Calculated properties

Fr2Na3Br5(010) (space group C2/m, monoclinic), 9.3 Å film
functional: hybrid DFT (HSE06)
EA: 1.86 eV

Cd2OSe(100) (space group Cmc21, orthorhombic), 7.5 Å film
functional: DFT (r2SCAN)
EA: 4.46 eV

Ba2MgO3(001) (space group C2/c, monoclinic), 18.7 Å film
functional: DFT-PBEsol
EA: 1.44 eV

MgLa2MnO6(11-20) (space group R-3, rhombohedral), 11.0 Å film
functional: HISS
EA: 3.76 eV

MgZn3Se3Te(11-20) (space group R3m, rhombohedral), 10.3 Å film
functional: DFT (r2SCAN)
EA: 3.46 eV

Ca2Hf3O8(100) (space group C2/m, monoclinic), 10.5 Å film
functional: DFT-PBEsol
remark: doubtful: two programs disagree under PBEsol
EA: 1.05 eV

ZnVO3 (space group Pnma), (001) surface, 5.0 Å film
functional: hybrid DFT (HSE06)
EA: 3.89 eV

NiO2, F_O in a sheet, 1 in 24
functional: HISS
remark: doubtful: the cell's symmetry or starting geometry may have kept it from a lower structure
EA: 7.40 eV

Cs2PdS2 (space group Immm), (010) surface, 18.4 Å film
functional: HSE12s
EA: 2.64 eV

In4AlGa3S6Se2, two-dimensional (2D) nanosheet
functional: DFT-PBEsol
EA: 4.16 eV

CdGa2HfO6 (space group P-3m1), (10-10) surface, 11.9 Å film
functional: GAM
EA: 4.08 eV

B2NP(110) (space group Pmc21, orthorhombic), 12.5 Å film
functional: PBEsol+D3(BJ)
EA: 4.22 eV

RbPbTlBr6 (space group P312), (11-20) surface, 3.8 Å film
functional: mBEEF
EA: 4.76 eV

AgBr3 (space group R-3m), (10-10) surface, 12.1 Å film
functional: hybrid DFT (HSE06)
EA: 5.96 eV

Ga2AsBi(110) (space group I-42d, tetragonal), 19.1 Å film
functional: EV93
EA: 3.69 eV

KVSe2(11-20) (space group P63/mmc, hexagonal), 3.5 Å film
functional: HSE12
remark: doubtful: the cells may differ in a second way, such as a distortion that only some of them made, so their differences needn't come from the stated change
EA: 2.78 eV